The band of the O-H stretch of weakly hydrogen-bonded OH bonded to Si (one mode per cell) at the reacting site after the step Y-O-H* + HfCl4 → Y-O-HfCl3* + HCl (earlier: YCp3 binds at O-H and loses Cp as CpH, then H2O replaces the grafted group's Cp with OH, releasing CpH (twice)) on (101) surface of α-cristobalite SiO2 with 4.9 Q³ silanols/nm² (A_cell = 1.6 nm²) was studied in PBEsol (remark: another conformer than in r2SCAN+rVV10; one OH had gained or lost an atom beforehand, which the equation doesn't show; the product may have lower forms), where its average length of the stretching bonds equals 0.980 Å.